Simulation summary

Within DFT (r2SCAN), MgSnVO3F3 in #29 is found to have a shear modulus of elasticity of 70 GPa and a Young modulus of 180 GPa. Within DFT (r2SCAN), a (11-2)-oriented intermetallic Gd2Fe3Ni7 surface in #12 is found to have a surface formation energy of 2.05 J/m^2. intermetallic ErScNb2Ru4 in #123 was studied in DFT (r2SCAN), where its formation energy equals -0.50 eV per atom. intermetallic CsAu3In4 in #123 was studied in DFT (r2SCAN), where its computed bandgap energy equals 0.00 eV.